Computed values

With PBEsol + Boltzmann transport, we obtain for hcp Ru(0001) roughened by 0.25 monolayer of its own atoms on random lattice sites (mean of 2 samples, 101 Å² surface cell) (remark: the same calculation in r2SCAN missed its lab check) a diffuseness 1 - p of electron scattering (share of drift momentum lost, 0 if specular) of 0.709 and an added resistivity times thickness per surface of a thick film of 5.10 μΩ cm nm.

Calculations on Ti replacing Ga at the coherent twin interface with (111) twin plane in gallium(III) arsenide (GaAs) (F-43m, no. 216) (twinned by rotation, not reflection, net charge +1) with PBEsol on rescaled r²SCAN geometries (VASP) (remark: not checked against measurements; uncertain by about 0.005 eV from the potential step across the fault) yield a segregation energy (on the site nearest the fault plane, negative if bound, from the side of the polar fault on which the guest's energy is lower) of -0.080 eV.

With r²SCAN+rVV10, we obtain for wz-AlN with a cation-site Y concentration of 8.33% ((0001) film, -1% biaxial strain, one Al44Y4N48 SQS) (remark: not checked against measurements) a longitudinal sound speed along c at open circuit of 10.29 km/s.

With GGA-PBEsol, we obtain for Ti_Ir at the 1/2⟨110⟩ edge dislocation in iridium (Ir) (Fm-3m, no. 225) (b = 1/2⟨110⟩, line direction ⟨112⟩, slip plane (111), defect spacing of 9.4 Å along the line) a distance from Ti to its nearest atom (in the bulk) of 2.69 Å and a Löwdin charge of Ti (in the bulk) of 0.27 e.

Calculations on a surface O atom (bonded to Ga, Zn and In, and to Ga of the adsorbate; 1.8 Å below the adsorbate-free surface's top heavy atom) beside reacted GaMe3 (split into C2H6Ga (on O) and CH3 (on Ga)) on clean a-InGaZnO4 slab (θ = 0.86 nm⁻²) with PBEsol ΔSCF on r²SCAN+rVV10 geometries (remark: its lab check passed, but had no case like this; one small patch, and a learned potential made the glass; other products may be lower) yield a core-level O 1s binding energy (from the vacuum level of the adsorbate-free surface, calibrated to one measured line) of 536.71 eV and a core-level O 1s binding-energy shift (relative to the substrate's own line) of 0.62 eV.

With r²SCAN ΔSCF on r²SCAN+rVV10 geometries, we obtain for a Br atom (bonded to 3 Rh of the surface; one of 3 alike) of reacted SiBr4 (split into BrSi (on Rh) and 3 × Br (on Rh)) on pristine rhodium (111) substrate (θ = 1.01 nm⁻²) (remark: its lab check passed, but had no case like this; other products may be lower) a core-level Br 3d5/2 binding energy (from the Fermi level, calibrated to one measured line) of 69.02 eV.

Calculations on an interstitial H atom (H_{i}) in RuTi (Pm-3m, no. 221) (in equilibrium with H2 at 1 bar, compound phases excluded) with r²SCAN (remark: not checked against measurements) yield a log10 of the solubility in H atoms per host atom (100 °C) of -10.0, a log10 of the solubility in H atoms per host atom (400 °C) of -6.8 and a log10 of the solubility in H atoms per host atom (800 °C) of -5.2.

With optB88-vdW//rev-vdW-DF2, we obtain for breakdown of CHCHCCCH already adsorbed on Co/Si-terminated CoSi(100) into CHCHC* and CHC* (remark: not checked against measurements) a reaction energy (each species adsorbed separately) of 0.63 eV.

Calculations on β-Ta2H (C222) (r2SCAN structure, axes a < b < c) with HSE yield a product ρλ of resistivity and mean free path (constant mean free path, along a) of 8.27 ×10⁻¹⁶ Ω m², a product ρλ of resistivity and mean free path (constant mean free path, along b) of 10.1 ×10⁻¹⁶ Ω m², a product ρλ of resistivity and mean free path (constant mean free path, along c) of 10.2 ×10⁻¹⁶ Ω m² and a product ρλ of resistivity and mean free path (constant mean free path, from the conductivity's mean over directions) of 9.45 ×10⁻¹⁶ Ω m².

With collision theory for hard spheres 5 Å across, we obtain for gas-phase ligand exchange between Ga(C2H5)3 and BH3 to form GaH(C2H5)2 and BH2CH2CH3 (remark: not checked against measurements; no saddle was found, and the real rate may be far lower) a log10 of an upper bound on the rate constant in cm³ molecule⁻¹ s⁻¹ (100 °C, high-pressure limit) of -9.2, a log10 of an upper bound on the rate constant in cm³ molecule⁻¹ s⁻¹ (200 °C, high-pressure limit) of -9.2, a log10 of an upper bound on the rate constant in cm³ molecule⁻¹ s⁻¹ (300 °C, high-pressure limit) of -9.1 and a log10 of an upper bound on the rate constant in cm³ molecule⁻¹ s⁻¹ (400 °C, high-pressure limit) of -9.1.

With transition-state theory on r²SCAN+rVV10, we obtain for the reaction HfI4 → HfI3* + I* at a full inhibitor layer of pyridine (bound by pyridine → C5H4N* + ½ H2; 4.7 per nm²), less one molecule per cell, on clean (110) surface of tungsten (1.48 nm² periodic slab, gas held at 10 Pa) (remark: not checked against measurements; from a constrained structure, not a true saddle; the inhibitors move aside, over an unknown barrier; the rate leaves out the wait in a deeper state, so may be far too fast; the top may be a constrained point on the way into the layer; with estimated vibrations) a log10 of the net rate per site in s⁻¹, ignoring competing reactions (150 °C) of 4.0, a log10 of the net rate per site in s⁻¹, ignoring competing reactions (250 °C) of 3.9 and a log10 of the net rate per site in s⁻¹, ignoring competing reactions (350 °C) of 3.9.

Calculations on the gas-phase reaction Sb(NMe2)2 → Sb(NMe2) + NMe2 with CCSD(T)//PBE0-D3(BJ) (remark: not checked against measurements; a ground state's spin is unsure) yield a bond dissociation enthalpy at 298 K of 206.6 kJ/mol.

Calculations on one Ru atom on suspended single-layer 1H-NbS2 with two vertically aligned S vacancies, one per face (at the highest point of the minimum-energy path through the sheet) with rev-vdW-DF2 yield a distance from the sheet's mid-plane of 0.00 Å, a Bader charge of Ru of -0.64 e, a shortest Ru-Nb distance of 2.33 Å and a deformation energy of the sheet of 0.80 eV.

With DD-PBE0 on HSE06 geometries, we obtain for O on N's site next to a vacancy of Ga in wurtzite GaN (P63mc) (charge +1, spin 3/2, about Cs symmetry, nucleus: Ga with 4 N at 1.93 to 1.94 Å, 1.94 Å from the atom with the most spin, mean of 2 alike) (remark: a state with opposed spins is lower; the ground state is unsure) a quadrupole coupling eQVzz/h of ⁶⁹Ga of 10.4 MHz and a net spin on the atom (in its Voronoi cell) of -0.002 electrons.

With r²SCAN+rVV10, we obtain for polar orthorhombic (Pca21) Hf0.5Zr0.5O2 with Si on 3.12% of the cation sites (stress-free, one quasi-random Zr16Hf15SiO64 cell, uniform polarization reversal with the polar and spacer layers swapping roles) a mean travel of the anions relative to the cations of 0.536 Å and an effective charge of an anion over its travel of -1.95 e.

Calculations on Ti in solid solution in tantalum metal (Ta) (Im-3m, no. 229) with optB86b-vdW on r²SCAN geometries (remark: the same calculation in r2SCAN missed its lab check on differences between solutes) yield an equilibrium activation energy of diffusion by vacancies, from its most stable site of 3.84 eV.

Calculations on butanal adsorbed on Si(100)-(2×1), with one OH and one H on each dimer, and every OH on the same side of the row (coverage 0.85 per nm², reacted: its O on 1 Si, 1 of its C on 1 Si, inserted into a surface bond, and in the surface 1 Si-Si bond opened) with rev-vdW-DF2//r²SCAN+rVV10 (remark: not checked against measurements; other products may be lower) yield a reactive adsorption energy from the gas (negative if exothermic) of -1.69 eV.

With r²SCAN+rVV10, we obtain for tetragonal (P42/nmc) ZrO2 with Al on 6.25% of the cation sites, Ce on 3.12% of the cation sites and compensating vacancies on 1.56% of the O sites (stress-free, one quasi-random Zr29Al2CeO63 cell) (remark: not checked against measurements; the tetragonal cell is distorted, and is tetragonal only on average) a Hill bulk modulus of 189 GPa and a Hill shear modulus of 46 GPa.

With RPBE, we obtain for Al3Zr (I4/mmm) (D023 structure) (remark: not checked against measurements) a Schottky defect formation energy per formula unit (defects far apart) of 5.59 eV, an antisite pair formation energy (defects far apart) of 3.27 eV, a Al Frenkel pair formation energy (defects far apart) of 3.59 eV and a Zr Frenkel pair formation energy (defects far apart) of 5.00 eV.

With r²SCAN+rVV10, we obtain for a free-standing (001) slab of polar orthorhombic (Pca21) HfO2 with 6 cation layers (polar axis c, 1×2 cell, with 2 × (OH⁻ added on the positive face and H⁺ added on the negative face), doped with 1 Si for Hf per 52 Å² cell, dopants in the middle layers) (remark: not checked against measurements) a solution energy (taking up α-cristobalite and giving off monoclinic HfO2) of 1.420 eV per Si.

Calculations on an interstitial Mo atom (Mo_{i}) in rhombohedral antimony(III) telluride with r²SCAN+rVV10 yield a distance from the Mo atom to its nearest neighbour, Sb (charge +2) of 2.77 Å and a distance from the Mo atom to its nearest neighbour, Te (charge 0) of 2.49 Å.

Calculations on H2O adsorbed on a full inhibitor layer of butylphosphonic acid (bound by BuPO3H2 + OH* → PC4H10O3* + H2O; 3.4 per nm²) on amorphous SiO2 surface bearing 4.1 OH groups per nm² (1.45 nm² surface unit cell) with r²SCAN+rVV10 (remark: this method missed its lab check on layers' densities and losses; one patch of a glass that a learned potential made; the slab has a lower form) yield a molecular adsorption energy (negative if bound) of -0.86 eV.

With rev-vdW-DF2, we obtain for the surface step ScCl3* + AlCl2* → AlCl3* + ScCl2* on the Al/Sc-terminated (111) face of Al3Sc (remark: this method missed its lab check; the barrier may be too low, as DFT didn't follow the whole path; the top lies below the separated reactants or products) an activation barrier from the separately adsorbed reactants of 0.56 eV.

With r²SCAN+rVV10 with PBEsol's Born charges and ε∞, we obtain for rutile-phase TiO2 with 3 scandium substituted for titanium and 1 interstitial scandium for every 12 formula units (lowest-energy ordering found, stress-free lattice, symmetry P1, ideal rutile axes chosen so that a ≤ b, single domain, mechanically clamped response at 0 K) (remark: this method missed its lab check; the rutile cell can't hold a distortion that may lower it; undoped rutile TiO2 comes out much too soft) a mean static permittivity of 60.4, a static permittivity along a of 46.9, a static permittivity along b of 58.8 and a static permittivity along c of 75.6.